Calculated properties

HISS predicts that FeNi4Al3 (No. 65) (remark: not the ground state; doubtful: it includes the strain energy of another functional's geometry) has a formation energy referenced to the Cmmm phases of Fe5Al3 and Ni5Al3 of -150.9 meV per atom.